First-principles data

I-42d CuAlS2(101) on Fm-3m Ba2MgWO6(110)
functional: r²SCAN+rVV10 with HSE06 band edges
valence offset (film less substrate): 2.54 eV
conduction offset (film less substrate): 1.39 eV

Al₂Fe₆H (Fm-3m, no. 225)
functional: r2SCAN
strain at the best simple match to hexagonal BN(0001) that keeps its symmetry: 3.7 %

In₂O₃(100) [Ia-3] on top of SiO₂(10-11) [P3₂21], lattice match 2
functional: r²SCAN+rVV10
shortest distance across: 1.56 Å

LiCl(100) [Fm-3m]/CaMoO₄(001) [I4₁/a] heterojunction
functional: r²SCAN+rVV10 with HSE06 band edges
valence offset (film less substrate): 0.634 eV
conduction offset (film less substrate): 3.71 eV

Ce(001)–YF₃(001) interface
functional: r²SCAN+rVV10
spacing: 2.06 Å

PbF₂(110) [Fm-3m] on top of ScNbO₄(110) [P2/c]
functional: r²SCAN+rVV10
work of separation: 0.932 J/m²
shortest distance across: 2.06 Å
interface dipole: -0.817 eV

YF₃(101) [Pnma] on top of La₂SiO₅(100) [P2₁/c]
functional: r²SCAN+rVV10
work of separation: 1.14 J/m²
shortest distance across: 2.23 Å
interface dipole: 1.65 eV

Zr3P (Pnma), (201) surface
functional: PBEsol
work function: 3.70 eV

GaAs0.0625Sb0.9375/AlAs on In0.9625Ga0.0375P(001)
functional: HSE06+SOC
electron barrier from the first layer into the second: -0.283 eV
hole barrier from the first layer into the second: 1.28 eV
calculated first layer's gap: 0.671 eV
calculated second layer's gap: 1.67 eV

P-3m1 MgCl2(0001) on P63/mmc MoTe2(0001)
functional: r²SCAN+rVV10 with HSE06 band edges
valence offset (film less substrate): -3.90 eV
conduction offset (film less substrate): 1.90 eV

NbN(100)/TiS₃ monolayer
functional: r²SCAN+rVV10 with HSE06 band edges
remark: the sheet didn't stay whole; this method failed a lab check: a barrier's change between two contacts, against spectra
electron barrier: 0.204 eV
hole barrier: 0.911 eV

2D heterostructure PtSSe/Mo₀.₅W₀.₅Te₂
functional: r²SCAN+rVV10 with HSE06 band edges
electron barrier from the lower sheet into the upper: -0.239 eV